Calculated properties

At the DFT-LDA level, B6 P1 Sb5 [P3m1, No. 156] shows an electron effective mass of 0.38 m0.
According to GGA-PBEsol, B2 Fe4 Mn1 P1 [I4/mcm, No. 140] ((100) plane strained biaxially by -4.5%, remaining dimensions unchanged) has a DOS near EF (about ±0.4 eV) of 0.954 states/eV per atom, a degree of spin polarisation around EF of -13.02 %, a largest atomic spin magnetic moment of 1.416 Bohr magnetons, an elastic strain energy of 66.11 meV per atom and a mean in-plane stress σ∥ (positive = tensile) of -27.08 GPa.